Computed values

Calculations on In3Ga2AlP2As4 (space group No. 1) with SCAN+rVV10 yield an enthalpy of mixing ΔH_mix from the R3 end members Ga5AlP2As4 and In5AlP2As4 of 8.826 meV per atom.